[r2SCAN + SOC + Boltzmann transport with a constant relaxation time] Y2AlGe3 in Pnma, after r2SCAN structural relaxation, unit cell with b < a < c (remark: the same calculation in r2SCAN missed its lab check on Hall coefficients for a constant mean free path; a component's sign depends on the scattering that is assumed; so anisotropic that a polycrystal's value can lie far from the mean): ordinary weak-field Hall coefficient at 295 K (negative if electron-like) (field along a) = -4.59 ×10⁻¹⁰ m³/C, ordinary weak-field Hall coefficient at 295 K (negative if electron-like) (field along b) = -0.922 ×10⁻¹⁰ m³/C, ordinary weak-field Hall coefficient at 295 K (negative if electron-like) (field along c) = 6.00 ×10⁻¹⁰ m³/C, ordinary weak-field Hall coefficient at 295 K (negative if electron-like) (averaged over directions) = 0.164 ×10⁻¹⁰ m³/C
[LAK + Boltzmann transport with a constant mean free path] BaBi3 in Pm-3m, r2SCAN-relaxed structure (remark: the same calculation in r2SCAN missed its lab check; without dispersion, so weakly bound layers or chains may lie too far apart; the lattice has imaginary phonons at 295 K in one or more functionals): ordinary weak-field Hall coefficient at 295 K (negative if electron-like) = 1.35 ×10⁻¹⁰ m³/C
[r2SCAN + Boltzmann transport with a constant mean free path] LaGa6 in P4/nbm, r2SCAN-relaxed structure (remark: this method missed its lab check; so anisotropic that a polycrystal's value can lie far from the mean): ordinary weak-field Hall coefficient at 295 K (negative if electron-like) (field along a) = -11.3 ×10⁻¹⁰ m³/C, ordinary weak-field Hall coefficient at 295 K (negative if electron-like) (field along c) = -5.09 ×10⁻¹⁰ m³/C, ordinary weak-field Hall coefficient at 295 K (negative if electron-like) (averaged over directions) = -9.21 ×10⁻¹⁰ m³/C
[HSE06 + Boltzmann transport with a constant relaxation time] Zr7P4 in C2/m, r2SCAN-optimized geometry with lattice parameters b < c < a (remark: the same calculation in r2SCAN missed its lab check on Hall coefficients for a constant mean free path; the mean Hall coefficient's sign depends on the scattering that is assumed; so anisotropic that a polycrystal's value can lie far from the mean): ordinary weak-field Hall coefficient at 295 K (negative if electron-like) (averaged over directions) = 4.71 ×10⁻¹⁰ m³/C
[r2SCAN + Boltzmann transport with a constant mean free path] LaNi2Sn2 in P4/nmm, r2SCAN-relaxed structure (remark: this method missed its lab check): ordinary weak-field Hall coefficient at 295 K (negative if electron-like) (field along a) = 1.42 ×10⁻¹⁰ m³/C, ordinary weak-field Hall coefficient at 295 K (negative if electron-like) (field along c) = -0.390 ×10⁻¹⁰ m³/C, ordinary weak-field Hall coefficient at 295 K (negative if electron-like) (averaged over directions) = 0.820 ×10⁻¹⁰ m³/C
[r2SCAN + Boltzmann transport with a constant mean free path] Ta5Ge3B in P63/mcm, r2SCAN-relaxed structure (remark: this method missed its lab check; a component's sign depends on the scattering that is assumed; the bands' parts of the mean Hall coefficient nearly cancel, so unequal scattering could change even its sign): ordinary weak-field Hall coefficient at 295 K (negative if electron-like) (field along a) = -1.80 ×10⁻¹⁰ m³/C, ordinary weak-field Hall coefficient at 295 K (negative if electron-like) (field along c) = 1.58 ×10⁻¹⁰ m³/C, ordinary weak-field Hall coefficient at 295 K (negative if electron-like) (averaged over directions) = -0.672 ×10⁻¹⁰ m³/C
[HSE06 + Boltzmann transport with a constant relaxation time] ScAuGe in P63mc, r2SCAN structure (remark: the same calculation in r2SCAN missed its lab check on Hall coefficients for a constant mean free path; its Fermi surface is small, so slight doping could change this greatly; a component's sign depends on the scattering that is assumed): ordinary weak-field Hall coefficient at 295 K (negative if electron-like) (field along a) = 259 ×10⁻¹⁰ m³/C, ordinary weak-field Hall coefficient at 295 K (negative if electron-like) (field along c) = 357 ×10⁻¹⁰ m³/C, ordinary weak-field Hall coefficient at 295 K (negative if electron-like) (averaged over directions) = 292 ×10⁻¹⁰ m³/C
[LAK + Boltzmann transport with a constant mean free path] SrAlSi in P-6m2, r2SCAN-relaxed structure (remark: the same calculation in r2SCAN missed its lab check; the mean Hall coefficient's sign depends on the scattering that is assumed): ordinary weak-field Hall coefficient at 295 K (negative if electron-like) (field along a) = 1.05 ×10⁻¹⁰ m³/C, ordinary weak-field Hall coefficient at 295 K (negative if electron-like) (field along c) = -2.84 ×10⁻¹⁰ m³/C, ordinary weak-field Hall coefficient at 295 K (negative if electron-like) (averaged over directions) = -0.247 ×10⁻¹⁰ m³/C
[r2SCAN + Boltzmann transport with a constant mean free path] YMgZn in P-62m, r2SCAN-relaxed structure (remark: this method missed its lab check; so anisotropic that a polycrystal's value can lie far from the mean): ordinary weak-field Hall coefficient at 295 K (negative if electron-like) (field along a) = 0.766 ×10⁻¹⁰ m³/C, ordinary weak-field Hall coefficient at 295 K (negative if electron-like) (field along c) = 11.3 ×10⁻¹⁰ m³/C, ordinary weak-field Hall coefficient at 295 K (negative if electron-like) (averaged over directions) = 4.29 ×10⁻¹⁰ m³/C
[HSE06 + Boltzmann transport with a constant mean free path] PbPt2O4 in P-1, r²SCAN geometry, a < b < c setting (remark: the same calculation in r2SCAN missed its lab check; so anisotropic that a polycrystal's value can lie far from the mean): ordinary weak-field Hall coefficient at 295 K (negative if electron-like) (averaged over directions) = 1.02 ×10⁻¹⁰ m³/C
[r2SCAN + SOC + Boltzmann transport with a constant relaxation time] YAuIn in P-62m, r2SCAN-relaxed structure (remark: the same calculation in r2SCAN missed its lab check on Hall coefficients for a constant mean free path; so anisotropic that a polycrystal's value can lie far from the mean): ordinary weak-field Hall coefficient at 295 K (negative if electron-like) (field along a) = 1.69 ×10⁻¹⁰ m³/C, ordinary weak-field Hall coefficient at 295 K (negative if electron-like) (field along c) = 48.3 ×10⁻¹⁰ m³/C, ordinary weak-field Hall coefficient at 295 K (negative if electron-like) (averaged over directions) = 17.2 ×10⁻¹⁰ m³/C
[PBEsol + Boltzmann transport with a constant relaxation time] TiRe in Pm-3m, r2SCAN structure (remark: the same calculation in r2SCAN missed its lab check on Hall coefficients for a constant mean free path): ordinary weak-field Hall coefficient at 295 K (negative if electron-like) = 1.26 ×10⁻¹⁰ m³/C
[r2SCAN + SOC + Boltzmann transport with a constant relaxation time] NbPtGe in Pnma, r2SCAN structure, axes b < a < c (remark: the same calculation in r2SCAN missed its lab check on Hall coefficients for a constant mean free path): ordinary weak-field Hall coefficient at 295 K (negative if electron-like) (field along a) = -0.444 ×10⁻¹⁰ m³/C, ordinary weak-field Hall coefficient at 295 K (negative if electron-like) (field along b) = -5.23 ×10⁻¹⁰ m³/C, ordinary weak-field Hall coefficient at 295 K (negative if electron-like) (field along c) = 3.16 ×10⁻¹⁰ m³/C, ordinary weak-field Hall coefficient at 295 K (negative if electron-like) (averaged over directions) = -0.838 ×10⁻¹⁰ m³/C
[HSE06 + Boltzmann transport with a constant relaxation time] MoSn2 in P6222, r2SCAN-relaxed structure (remark: the same calculation in r2SCAN missed its lab check on Hall coefficients for a constant mean free path; so anisotropic that a polycrystal's value can lie far from the mean): ordinary weak-field Hall coefficient at 295 K (negative if electron-like) (field along a) = 13.1 ×10⁻¹⁰ m³/C, ordinary weak-field Hall coefficient at 295 K (negative if electron-like) (field along c) = -13.4 ×10⁻¹⁰ m³/C, ordinary weak-field Hall coefficient at 295 K (negative if electron-like) (averaged over directions) = 4.26 ×10⁻¹⁰ m³/C
[LAK + Boltzmann transport with a constant relaxation time] Li7Ge2 in Cmmm, r2SCAN-optimized geometry with lattice parameters c < a < b (remark: the same calculation in r2SCAN missed its lab check on Hall coefficients for a constant mean free path; so anisotropic that a polycrystal's value can lie far from the mean): ordinary weak-field Hall coefficient at 295 K (negative if electron-like) (field along a) = -7.51 ×10⁻¹⁰ m³/C, ordinary weak-field Hall coefficient at 295 K (negative if electron-like) (field along b) = 0.936 ×10⁻¹⁰ m³/C, ordinary weak-field Hall coefficient at 295 K (negative if electron-like) (field along c) = 1.31 ×10⁻¹⁰ m³/C, ordinary weak-field Hall coefficient at 295 K (negative if electron-like) (averaged over directions) = -1.75 ×10⁻¹⁰ m³/C
[HSE06 + Boltzmann transport with a constant relaxation time] Ca7Tl3N2 in Cmmm, r2SCAN structure, axes c < a < b (remark: the same calculation in r2SCAN missed its lab check on Hall coefficients for a constant mean free path; a component's sign depends on the scattering that is assumed; may not be converged; so anisotropic that a polycrystal's value can lie far from the mean): ordinary weak-field Hall coefficient at 295 K (negative if electron-like) (field along a) = 1.34 ×10⁻¹⁰ m³/C, ordinary weak-field Hall coefficient at 295 K (negative if electron-like) (field along b) = 1.16 ×10⁻¹⁰ m³/C, ordinary weak-field Hall coefficient at 295 K (negative if electron-like) (field along c) = 10.2 ×10⁻¹⁰ m³/C, ordinary weak-field Hall coefficient at 295 K (negative if electron-like) (averaged over directions) = 4.24 ×10⁻¹⁰ m³/C
[LAK + Boltzmann transport with a constant mean free path] YPdPb in P-62m, r2SCAN-relaxed structure (remark: the same calculation in r2SCAN missed its lab check; so anisotropic that a polycrystal's value can lie far from the mean): ordinary weak-field Hall coefficient at 295 K (negative if electron-like) (field along a) = -0.005 ×10⁻¹⁰ m³/C, ordinary weak-field Hall coefficient at 295 K (negative if electron-like) (field along c) = 28.0 ×10⁻¹⁰ m³/C, ordinary weak-field Hall coefficient at 295 K (negative if electron-like) (averaged over directions) = 9.34 ×10⁻¹⁰ m³/C
[r2SCAN + Boltzmann transport with a constant relaxation time] ZrCuGeAs in P4/nmm, r2SCAN-relaxed structure (remark: this method missed its lab check on Hall coefficients for a constant mean free path; a component's sign depends on the scattering that is assumed; so anisotropic that a polycrystal's value can lie far from the mean): ordinary weak-field Hall coefficient at 295 K (negative if electron-like) (field along a) = -10.6 ×10⁻¹⁰ m³/C, ordinary weak-field Hall coefficient at 295 K (negative if electron-like) (field along c) = 3.46 ×10⁻¹⁰ m³/C, ordinary weak-field Hall coefficient at 295 K (negative if electron-like) (averaged over directions) = -5.92 ×10⁻¹⁰ m³/C
[r2SCAN + Boltzmann transport with a constant relaxation time] Hf3Cu4Ge2 in P-62m, r2SCAN-relaxed structure (remark: this method missed its lab check on Hall coefficients for a constant mean free path): ordinary weak-field Hall coefficient at 295 K (negative if electron-like) (field along a) = -3.32 ×10⁻¹⁰ m³/C, ordinary weak-field Hall coefficient at 295 K (negative if electron-like) (field along c) = 2.51 ×10⁻¹⁰ m³/C, ordinary weak-field Hall coefficient at 295 K (negative if electron-like) (averaged over directions) = -1.38 ×10⁻¹⁰ m³/C
[HSE06 + Boltzmann transport with a constant relaxation time] SrPd2Bi2 in P21/m, after r2SCAN structural relaxation, unit cell with b < a < c (remark: the same calculation in r2SCAN missed its lab check on Hall coefficients for a constant mean free path; without dispersion, so weakly bound layers or chains may lie too far apart; a component's sign depends on the scattering that is assumed; so anisotropic that a polycrystal's value can lie far from the mean): ordinary weak-field Hall coefficient at 295 K (negative if electron-like) (averaged over directions) = 3.50 ×10⁻¹⁰ m³/C
[PBEsol + Boltzmann transport with a constant mean free path] Rh5Ge3 in Pbam, r2SCAN-optimized geometry with lattice parameters c < a < b (remark: the same calculation in r2SCAN missed its lab check; a component's sign depends on the scattering that is assumed): ordinary weak-field Hall coefficient at 295 K (negative if electron-like) (field along a) = 1.16 ×10⁻¹⁰ m³/C, ordinary weak-field Hall coefficient at 295 K (negative if electron-like) (field along b) = 2.15 ×10⁻¹⁰ m³/C, ordinary weak-field Hall coefficient at 295 K (negative if electron-like) (field along c) = 0.065 ×10⁻¹⁰ m³/C, ordinary weak-field Hall coefficient at 295 K (negative if electron-like) (averaged over directions) = 1.12 ×10⁻¹⁰ m³/C
[LAK + Boltzmann transport with a constant mean free path] LuSi (lutetium monosilicide) in Cmcm, r2SCAN-optimized geometry with lattice parameters c < a < b (remark: the same calculation in r2SCAN missed its lab check; so anisotropic that a polycrystal's value can lie far from the mean): ordinary weak-field Hall coefficient at 295 K (negative if electron-like) (field along a) = 0.243 ×10⁻¹⁰ m³/C, ordinary weak-field Hall coefficient at 295 K (negative if electron-like) (field along b) = 0.562 ×10⁻¹⁰ m³/C, ordinary weak-field Hall coefficient at 295 K (negative if electron-like) (field along c) = 1.01 ×10⁻¹⁰ m³/C, ordinary weak-field Hall coefficient at 295 K (negative if electron-like) (averaged over directions) = 0.605 ×10⁻¹⁰ m³/C
[HSE06 + Boltzmann transport with a constant relaxation time] tetragonal lanthanum dicarbide, r2SCAN-relaxed structure (remark: the same calculation in r2SCAN missed its lab check on Hall coefficients for a constant mean free path): ordinary weak-field Hall coefficient at 295 K (negative if electron-like) (field along a) = -3.10 ×10⁻¹⁰ m³/C, ordinary weak-field Hall coefficient at 295 K (negative if electron-like) (field along c) = -2.32 ×10⁻¹⁰ m³/C, ordinary weak-field Hall coefficient at 295 K (negative if electron-like) (averaged over directions) = -2.84 ×10⁻¹⁰ m³/C
[HSE06 + Boltzmann transport with a constant relaxation time] ReGa3 in P42/mnm, r2SCAN-relaxed structure (remark: the same calculation in r2SCAN missed its lab check on Hall coefficients for a constant mean free path): ordinary weak-field Hall coefficient at 295 K (negative if electron-like) (field along a) = 2.98 ×10⁻¹⁰ m³/C, ordinary weak-field Hall coefficient at 295 K (negative if electron-like) (field along c) = -28.7 ×10⁻¹⁰ m³/C, ordinary weak-field Hall coefficient at 295 K (negative if electron-like) (averaged over directions) = -7.58 ×10⁻¹⁰ m³/C
[HSE06 + Boltzmann transport with a constant relaxation time] CsCl-type CaHg, r2SCAN-relaxed structure (remark: the same calculation in r2SCAN missed its lab check on Hall coefficients for a constant mean free path; the mean Hall coefficient's sign depends on the scattering that is assumed): ordinary weak-field Hall coefficient at 295 K (negative if electron-like) = -0.159 ×10⁻¹⁰ m³/C
[LAK + Boltzmann transport with a constant mean free path] EuGe2-type calcium disilicide in P-3m1, r2SCAN-relaxed structure (remark: the same calculation in r2SCAN missed its lab check; the mean Hall coefficient's sign depends on the scattering that is assumed): ordinary weak-field Hall coefficient at 295 K (negative if electron-like) (field along a) = -6.94 ×10⁻¹⁰ m³/C, ordinary weak-field Hall coefficient at 295 K (negative if electron-like) (field along c) = -17.5 ×10⁻¹⁰ m³/C, ordinary weak-field Hall coefficient at 295 K (negative if electron-like) (averaged over directions) = -10.5 ×10⁻¹⁰ m³/C
[HSE06 + Boltzmann transport with a constant relaxation time] Sc3RhC4 in C2/m, r2SCAN structure, axes c < a < b (remark: the same calculation in r2SCAN missed its lab check on Hall coefficients for a constant mean free path; so anisotropic that a polycrystal's value can lie far from the mean): ordinary weak-field Hall coefficient at 295 K (negative if electron-like) (averaged over directions) = 14.7 ×10⁻¹⁰ m³/C
[r2SCAN + Boltzmann transport with electron-phonon scattering] Heusler Cu2ZrIn (remark: this method missed its lab check on Hall coefficients for a constant mean free path): ordinary weak-field Hall coefficient at 295 K (negative if electron-like) = -2.42 ×10⁻¹⁰ m³/C, phonon-limited Hall mobility at 295 K = 16 cm²/(V s)
[HSE06 + Boltzmann transport with a constant mean free path] Zr3Cu4Si6 in I4/mmm, r2SCAN-relaxed structure (remark: the same calculation in r2SCAN missed its lab check; so anisotropic that a polycrystal's value can lie far from the mean): ordinary weak-field Hall coefficient at 295 K (negative if electron-like) (field along a) = 6.96 ×10⁻¹⁰ m³/C, ordinary weak-field Hall coefficient at 295 K (negative if electron-like) (field along c) = 1.27 ×10⁻¹⁰ m³/C, ordinary weak-field Hall coefficient at 295 K (negative if electron-like) (averaged over directions) = 5.07 ×10⁻¹⁰ m³/C
[PBEsol + Boltzmann transport with a constant mean free path] Ti3AuH3 in Pm-3n, r2SCAN-relaxed structure (remark: the same calculation in r2SCAN missed its lab check): ordinary weak-field Hall coefficient at 295 K (negative if electron-like) = 3.03 ×10⁻¹⁰ m³/C
[r2SCAN + SOC + Boltzmann transport with a constant relaxation time] LaNi4Si in Cmmm, r2SCAN-optimized geometry with lattice parameters c < a < b (remark: the same calculation in r2SCAN missed its lab check on Hall coefficients for a constant mean free path): ordinary weak-field Hall coefficient at 295 K (negative if electron-like) (field along a) = -0.041 ×10⁻¹⁰ m³/C, ordinary weak-field Hall coefficient at 295 K (negative if electron-like) (field along b) = 0.752 ×10⁻¹⁰ m³/C, ordinary weak-field Hall coefficient at 295 K (negative if electron-like) (field along c) = -2.60 ×10⁻¹⁰ m³/C, ordinary weak-field Hall coefficient at 295 K (negative if electron-like) (averaged over directions) = -0.631 ×10⁻¹⁰ m³/C
[PBEsol + Boltzmann transport with a constant mean free path] LaAuSb2 in P4/nmm, r2SCAN-relaxed structure (remark: the same calculation in r2SCAN missed its lab check; without dispersion, so weakly bound layers or chains may lie too far apart; the mean Hall coefficient's sign depends on the scattering that is assumed; so anisotropic that a polycrystal's value can lie far from the mean): ordinary weak-field Hall coefficient at 295 K (negative if electron-like) (field along a) = 4.32 ×10⁻¹⁰ m³/C, ordinary weak-field Hall coefficient at 295 K (negative if electron-like) (field along c) = 3.28 ×10⁻¹⁰ m³/C, ordinary weak-field Hall coefficient at 295 K (negative if electron-like) (averaged over directions) = 3.97 ×10⁻¹⁰ m³/C